OH⁻-induced rupture of the Si–C bond of SiF<sub>3</sub>-CH<sub>2</sub>Si(OH)<sub>3</sub> (a molecular model of SiC or SiCO) in aqueous media (with 3 extra explicit water molecules and 1 M etchant, via an associative route) was studied in ωB97M-V/SMD//B3LYP-D4 (remark: this method missed its lab check), where its electronic energy ΔE of the prereaction complex referenced to the free reactants equals -89.9 kJ/mol, its electronic energy of the first transition state relative to the separated reactants (2 Si-O bonds form and H transfer) equals -46.7 kJ/mol, its electronic energy of the adduct intermediate relative to the separated reactants equals -112.3 kJ/mol, its E<sub>elec</sub>(TS2, Si–C breaking and H transfer) − E<sub>elec</sub>(separated reactants) equals -3.3 kJ/mol and its ΔE<sub>el</sub>(separated reactants → product complex) equals -243.1 kJ/mol.
An O atom (bonded to 3 Ga; 3.57 Å from the defect) at interstitial H (charge -1; as a hydroxyl; nearest metals Ga at 2.5 Å, Zn at 2.5 Å, Ga at 2.6 Å, Ga at 2.7 Å and Ga at 2.9 Å) in amorphous Ga-Zn-O with Ga:Zn = 5:1 was studied in DFT (r2SCAN) (remark: not checked against measurements; a learned potential made the glass; metals trap two of the electrons; without the cell's charged background, about 0.2 eV higher per unit of positive charge; with the core hole its sign may differ), where its O 1s XPS binding energy shift (initial-state approximation) referenced to the mean of all O sites in the defect-free film equals 0.32 eV and its defect-induced initial-state shift in the O 1s binding energy of the same atom equals -0.06 eV.
Within r2SCAN on r2SCAN+rVV10 geometries, a surface Ge atom (bonded to H and 3 Ge; 0.4 Å below the adsorbate-free surface's top heavy atom) beside the adsorbed product of the step H2S → SH* + H* (H2S dissociates at a bond to H) on adsorbate-free Ge(100) with buckled Ge-Ge dimers in a p(2×2) arrangement (adsorbed at an areal density of 0.78/nm²) (remark: the product may have lower forms) is found to have a Ge Bader charge (ground state) of 0.32 e and a Bader charge of Ge with the core hole (hole charge included) of 0.02 e.
Within DFT (r2SCAN), ZrN (Fm-3m) (stretched along [100] with all other stress components relaxed to a constant 2 GPa hydrostatic tension, stress and strain in excess of their hydrostatic values) is found to have a true axial stress σ<sub>t</sub> under 1% tensile strain of 4.52 GPa, a true axial stress σ<sub>t</sub> under 2.5% tensile strain of 10.5 GPa, a true axial stress σ<sub>t</sub> under 5% tensile strain of 18.4 GPa and a true axial stress σ<sub>t</sub> under 7.5% tensile strain of 23.9 GPa.
Within PBE0-D3(BJ)/SMD//B3LYP-D4 with 12 explicit outer waters, the solution-phase equilibrium C<sub>10</sub>H<sub>8</sub>N<sub>2</sub> + [Cu(H<sub>2</sub>O)<sub>6</sub>]²⁺ ⇌ [Cu(C<sub>10</sub>H<sub>8</sub>N<sub>2</sub>)(H<sub>2</sub>O)<sub>4</sub>]²⁺ + 2 H<sub>2</sub>O (solvent: water) (ligand, in any protonation state: 2,2′-bipyridine) (remark: the same calculation in ωB97M-V/SMD missed its lab check; the method's mean absolute error on like measurements is 3.3 log units) is found to have a common logarithm of the equilibrium binding constant at 25 °C of 15.1.
Within HSE06 on r2SCAN geometries, an O atom (neighbours Zn at 1.91 Å (which has 2 O), Zn at 2.00 Å (4 O), Zn at 2.09 Å (4 O), In at 2.24 Å (6 O); 2.84 Å from the defect) at an O vacancy (charge 0; the missing O was bonded to 1 In and 3 Zn; nearest metals Zn at 1.3 Å, Zn at 1.5 Å, Zn at 2.1 Å, In at 2.6 Å and In at 3.4 Å) in amorphous In-Zn-O with In:Zn = 1:5 (remark: such values missed their lab check; a learned potential made the glass; includes a lasting rearrangement of the glass) is found to have a ¹⁷O C_Q of -1.29 MHz and an EFG asymmetry parameter η of 0.52.
Within ωB97X-D3(BJ), the gas-phase oxidative addition Rh(hfac)(CO)2 + SiH2Cl2 → Rh(SiH2Cl)(hfac)Cl(CO)2 (hfac: hexafluoroacetylacetonate) (remark: a species has a lower, rearranged form) is found to have a Hirshfeld charge on Rh in the product of 0.35 e.
Se on P's site in zinc-blende GaP (F-43m) (with the pure elements as reservoirs) was studied in r2SCAN with HSE06 band edges (remark: not checked against measurements), where its ΔH<sub>f</sub> (E<sub>F</sub> = E<sub>VBM</sub> + E<sub>g</sub>/2) equals 0.17 eV and its energetically most favorable charge state, Fermi level halfway between VBM and CBM equals 1 e.
nitrogen vacancy near the HfO<sub>2</sub>/GaN(0001) interface (4.1 Å into the GaN from interface 1 (Ga-face (0001) GaN against HfO<sub>2</sub>), site bonded to 4 Ga) was studied in HISS (remark: one site in one model; shallow levels aren't counted), where its energetically favoured charge state with E<sub>F</sub> at the top of the GaN valence band equals 3 e and its lowest-energy charge state with the Fermi level at the GaN CBM equals -1 e.
Within ωB97M-V/SMD//B3LYP-D4, HF<sub>2</sub>⁻-induced Si–H bond rupture in Si(SiH<sub>3</sub>)<sub>3</sub>-H (a molecular model of silicon) in aqueous media (without additional explicit water molecules, etchant 1 mol L⁻¹, associative route) (remark: this method missed its lab check; with so few waters the separated reactants lie too high, so the etchant seems too reactive) is found to have an electronic energy ΔE of the prereaction complex referenced to the free reactants of -15.9 kJ/mol, an E<sub>el</sub>(TS1, Si-F formation) − E<sub>el</sub>(separated reactants) of 35.6 kJ/mol, an electronic energy of the adduct intermediate relative to the separated reactants of 17.5 kJ/mol, an electronic energy of TS2 (Si–H bond cleavage and H transfer) relative to separated reactants of 37.1 kJ/mol and a ΔE<sub>el</sub>(separated reactants → product complex) of -72.5 kJ/mol.
a rearranged hexagonal La<sub>2</sub>O<sub>3</sub>(0001) surface, hydroxylated with OH groups, with 5.0 Br/nm² substituted one-for-one for OH (surface area of 1.20 nm² per cell) was studied in RPBE//r2SCAN+rVV10 (remark: a rebuilt layer, which a real surface needn't reach), where its change in the vacuum level from the unmodified surface, with potentials aligned deep in the slab equals 2.35 eV.
Within DD-PBE0 on HSE06 geometries, the Si<sub>Hf</sub>-Sr<sub>Hf</sub> associate in monoclinic HfO<sub>2</sub> (P2<sub>1</sub>/c) (charge -1, spin 1/2, about C1 symmetry, nucleus: O with 3 Hf at 2.05 to 2.12 Å, 2.68 Å from the atom with the most spin) (remark: this charge is never the stable one) is found to have an isotropic part of the ¹⁷O hyperfine tensor of -4.69 MHz, an axial component of the ¹⁷O hyperfine tensor, (A∥ − A<sub>iso</sub>)/2 of -3.23 MHz, a ¹⁷O quadrupolar coupling constant C<sub>Q</sub> of -0.73 MHz and a ∫(ρ↑ − ρ↓) dV over the atom's Voronoi cell of 0.018 electrons.
Within DFT (r2SCAN), a Ga atom (neighbours O at 1.81, 1.89 and 1.90 Å; H at 1.62 Å; nearest metal Ga at 2.98 Å; 1.62 Å from the defect) at an O vacancy holding one H (charge +1; as H on metal; the missing O was bonded to 1 Ga and 3 Zn; nearest metals Ga at 1.8 Å, Zn at 2.3 Å, Zn at 2.4 Å, Zn at 2.5 Å and Zn at 3.6 Å) in amorphous Ga-Zn-O with Ga:Zn = 1:2 (remark: not checked against measurements; a learned potential made the glass; without the cell's charged background, about 0.2 eV higher per unit of positive charge; with the core hole its sign may differ) is found to have a Ga 1s XPS binding energy shift (initial-state approximation) referenced to the mean of all Ga sites in the defect-free film of 0.58 eV and a defect-induced initial-state shift in the Ga 1s binding energy of the same atom of 0.07 eV.
The P<sub>Si</sub>-Y<sub>Hf</sub> associate in hafnon (HfSiO<sub>4</sub>) (charge +1, spin 1/2, about Cs symmetry, nucleus: O with 1 Si at 1.69 Å, 1 Hf at 2.25 Å and 1 Y at 2.48 Å, with the most spin) was studied in hybrid DFT (HSE06), where its isotropic part of the ¹⁷O hyperfine tensor equals -44.8 MHz, its axial component of the ¹⁷O hyperfine tensor, (A∥ − A<sub>iso</sub>)/2 equals -109 MHz, its ¹⁷O quadrupolar coupling constant C<sub>Q</sub> equals -11.9 MHz, its EFG asymmetry parameter η equals 0.62, its ∫(ρ↑ − ρ↓) dV over the atom's Voronoi cell equals 0.715 electrons and its local s-channel spin population (PAW-sphere projection) equals 0.011 electrons.
Within HSE06 on r2SCAN geometries, a Ga atom (bonded to 5 O; 3.91 Å from the defect) (the lower in coupling of 2 such) at an O vacancy holding two H (charge +2; as one H on metal and a hydroxyl; the missing O was bonded to 1 In and 2 Ga; nearest metals Ga at 1.9 Å, In at 2.1 Å, Ga at 2.5 Å, In at 3.1 Å and Ga at 3.5 Å) in amorphous In-Ga-Zn-O (In:Ga:Zn = 2:3:1) (remark: such values missed their lab check; a learned potential made the glass) is found to have a ⁷¹Ga quadrupole coupling C_Q (eQV_zz/h) of -14.3 MHz.
the reaction 2 Ni(PF3)4(g) + 27 AlH3(N(CH3)3)(g) → Ni2Al3(s) + 24 AlF(g) + 27 N(CH3)3(g) + 57/2 H2(g) + 8 PH3(g) was studied in rev-vdW-DF2 (remark: this method missed its lab check, putting depositions too far uphill), where its electronic reaction energy ΔE<sub>r</sub> equals 13.72 eV, its Gibbs free energy of reaction at 200 °C and 1 bar partial pressure of each gas equals -27.48 eV, its Gibbs free energy of reaction at 300 °C and 1 bar partial pressure of each gas equals -35.49 eV and its Gibbs free energy of reaction at 400 °C and 1 bar partial pressure of each gas equals -43.48 eV.
A C atom (bonded to H, 2 C and Mo, and to W of the surface; C-C 1.43 Å, C-Mo 2.26 Å, C-surface W 2.45 Å) of intact adsorbed Mo(C6H6)2 on clean W(110) surface (adsorbed at an areal density of 0.88/nm²) was studied in r2SCAN ΔSCF on r2SCAN+rVV10 geometries (remark: not checked against measurements; partly dissociated, with a bond stretched by over 18%), where its core-level C 1s binding-energy shift (relative to C bonded to H, 2 C and Mo in gaseous Mo(C6H6)2, after adding the adsorbate-free surface's work function) equals -0.15 eV, its initial-state part of the C 1s shift (relative to C bonded to H, 2 C and Mo in gaseous Mo(C6H6)2, after adding the adsorbate-free surface's work function) equals 2.29 eV and its final-state (screening) part of the C 1s shift (relative to C bonded to H, 2 C and Mo in gaseous Mo(C6H6)2, after adding the adsorbate-free surface's work function) equals -2.44 eV.
Within RPBE//r2SCAN+rVV10, the reaction O-SiH2(NEt2)* + H2 → O-SiH3* + HNEt2 (co-reactant's ligand exchange; following O-H* + SiH2(NEt2)2 → O-SiH2(NEt2)* + HNEt2; the grafted Si is bonded to one O of the surface) on (101) face of α-cristobalite (SiO<sub>2</sub>) bearing 4.9 single silanols (≡Si–OH) per square nanometre (in-plane supercell area of 1.63 nm²) (remark: not checked against measurements) is found to have an E<sub>ads</sub> before reaction (negative = bound) of 0.11 eV, a net energy change from isolated reactants to isolated products of 0.16 eV, a pre-desorption reaction energy E<sub>rxn</sub> (vs. separated reactants) of 0.55 eV and a desorption energy of the gaseous byproduct of -0.39 eV.
Within DFT (PBEsol), Fe (Im-3m) (fully relaxed (110)[001] shear deformation) is found to have a minimum phonon frequency over q-points commensurate with a small supercell at a shear strain of 14% (excluding acoustic modes at Γ, imaginary given as negative) of 4.45 THz and a minimum phonon frequency over q-points commensurate with a small supercell at a shear strain of 21% (excluding acoustic modes at Γ, imaginary given as negative) of 3.17 THz.
Within harmonic transition-state theory on RPBE//rev-vdW-DF2, the reaction Al(C2H5)3Cl* + TiCpCl2* → Ti(C2H5)CpCl2* + Al(C2H5)2Cl* on Al-terminated Al3Ti(110) (remark: only an estimate, as no saddle converged) is found to have a log₁₀(k<sub>1</sub>/s⁻¹), forward step, per site with θ = 1 for each adsorbed reactant, T = 200 °C of -6.5, a log₁₀(k<sub>1</sub>/s⁻¹), forward step, per site with θ = 1 for each adsorbed reactant, T = 300 °C of -3.3 and a log₁₀(k<sub>1</sub>/s⁻¹), forward step, per site with θ = 1 for each adsorbed reactant, T = 400 °C of -1.0.
A Ga atom (bonded to 4 O; 2.82 Å from the defect) at interstitial H (charge -1; as H on metal; nearest metals Zn at 1.7 Å, Ga at 1.8 Å, Zn at 2.6 Å, Ga at 2.7 Å and Zn at 2.7 Å) in amorphous Ga-Zn-O with Ga:Zn = 1:1 was studied in DFT (r2SCAN) (remark: such values missed their lab check; a learned potential made the glass; usually not the lowest form at this charge), where its ⁷¹Ga quadrupole coupling C_Q (eQV_zz/h) equals -22.3 MHz and its EFG asymmetry parameter η equals 0.56.
An O atom (bonded to 2 Si at 1.64 to 1.66 Å with an angle of 137°; 1.7 Å from the defect's centre; 1.9 Å into the amorphous SiO2 from the interface) at a Si dangling bond (backed by two O and one Si) (charge 0; spin moment 1 μB; 1.4 Å into the amorphous SiO2 from the interface) in a stack of SiO2 on Si(111) was studied in r2SCAN ΔSCF on HSE06 geometries (remark: atoms' shifts narrowly missed their lab check; one small model of the interface; the mean of any spin-split line), where its ΔE<sub>B</sub>(O 1s) relative to the same atom in the defect-free system equals -0.16 eV.
The band of the antisymmetric C-H stretch of CH3 bonded to N (the higher in wavenumber of 2 such; 5 modes per cell) at the reacting site after the step O-H* + Hf(NMe2)4 → O-Hf(NMe2)3* + HNMe2 on (10-10) surface of AlN with one OH group bonded to each outermost aluminum and one hydrogen atom to each outermost nitrogen (in-plane cell area of 0.9 nm²) was studied in DFT (PBEsol) (remark: the product may have lower forms), where its intensity-weighted average harmonic wavenumber equals 2984 cm⁻¹.
an O vacancy holding two H in amorphous InGaZnO4 of low density (5.53 g/cm³) (mean over sites) was studied in HSE06 (relaxed in HSE06) + transition-state theory with r2SCAN prefactors (remark: a learned potential made the glass; not checked against measurements), where its log10 of the per-second rate, lowest barrier, for 2 M–H → H<sub>2</sub> at charge 0 and 100 °C equals -4.8, its log10 of the per-second rate, lowest barrier, for 2 M–H → H<sub>2</sub> at charge 0 and 250 °C equals 0.4 and its log10 of the per-second rate, lowest barrier, for 2 M–H → H<sub>2</sub> at charge 0 and 400 °C equals 3.3.
Within r2SCAN+rVV10, a C atom (bonded to H, 2 C and Hf; one of 5 alike) of intact adsorbed HfCp(NMe2)3 on bare Al(111) (coverage 0.91 per nm²) is found to have a carbon–hydrogen bond length of 1.08 Å, a bond length d(C-C) of 1.42 Å, a carbon–hafnium bond length of 2.50 Å and a z − z(top heavy atom of the adsorbate-free surface) of 5.1 Å.
Within r2SCAN+rVV10, the reaction Si2H6(g) → SiH3* + SiH3* (dissociative adsorption; SiH3 goes to the Si atom and SiH3 to the C atom) at two bonded surface atoms (bare Si and bare C) on (11-20) surface of 4H-SiC with H adsorbed on the remaining sites (in-plane supercell area of 1.07 nm²) is found to have a change in outward dipole moment per cell from the pre-reaction to the post-reaction surface (any gaseous product removed) of -0.09 e Å.
Within optB88-vdW//rev-vdW-DF2, the reaction CH3NHC* → CH2NHC* + H* on Co/Si-terminated CoSi2(110) (remark: the same calculation in rev-vdW-DF2 missed its lab check) is found to have a forward barrier E<sub>a</sub>,fwd, referenced to the adsorbed reactant of 1.27 eV.
A Ta<sub>Zn</sub> center in Zn<sub>7</sub>MgSe<sub>8</sub> (F-43m) (ordered alloy, Wyckoff position 4b, coordinated by 4 Se at an average distance of 2.47 Å) was studied in r2SCAN with HSE06 band edges (remark: spin-orbit coupling matters here, and is left out; less sure for a partly filled d or f shell; the host's gap may be too narrow), where its (+1/+2) CTL above the VBM equals 0.93 eV and its (+1/+2) CTL below the CBM equals 1.56 eV.
Within optB86b-vdW on r2SCAN geometries, a Rh<sub>i</sub> center in Ni<sub>3</sub>Si (Pm-3m) (remark: not checked against measurements; it pushes an atom of Ni off its site) is found to have a Rh defect formation energy (reference: elemental bulk Rh) of 3.41 eV.
Within r2SCAN + T-matrix and Boltzmann transport, a Nb<sub>Ga</sub> center in zincblende GaAs (F-43m) (charge state +1, 1 unpaired electron, free-carrier scattering neglected, defect concentration 1 × 10²⁰ cm⁻³) (remark: this method missed its lab check on dopants that give free carriers; the defect's scattering is probably a little low; leaves out scattering by the defect's spin or reorientation; sensitive to a small gap between the defect's levels) is found to have a mode-averaged phonon-defect scattering rate at ν = 0.5 THz of 0.092 ns⁻¹, a mode-averaged phonon-defect scattering rate at ν = 1 THz of 2.2 ns⁻¹, a mode-averaged phonon-defect scattering rate at ν = 1.5 THz of 22 ns⁻¹, a mode-averaged phonon-defect scattering rate at ν = 2 THz of 89 ns⁻¹, a mode-averaged phonon-defect scattering rate at ν = 3 THz of 46 ns⁻¹ and a mode-averaged phonon-defect scattering rate at ν = 4 THz of 9.6 ns⁻¹.
Within rev-vdW-DF2, Ni(CH2CHCH2)Cp adsorbed on Ni-terminated δ-Ni2Si(100) (axes b < a < c) precovered with 2.9 N(CH3)2 per nm² (in-plane cell area 1.05 nm²) (remark: this method missed its lab check on clean surfaces) is found to have an E<sub>form</sub> referenced to the isolated gas-phase Ni(allyl)Cp molecule of -1.33 eV.
Mo on Ti's site in tetragonal SrTiO3 (I4/mcm) (charge 0, spin 1, about C4h symmetry, nucleus: Ti with 6 O at 1.88 to 1.99 Å, 3.9 Å from the atom with the most spin, mean of 2 alike) was studied in hybrid DFT (HSE06) (remark: some of the distortion may be the host's own), where its ∫(ρ↑ − ρ↓) dV over the atom's Voronoi cell equals 0.062 electrons, its net p-electron spin within the atom's projector augmented-wave sphere equals 0.001 electrons and its d contribution to the site's PAW-sphere spin magnetisation equals 0.062 electrons.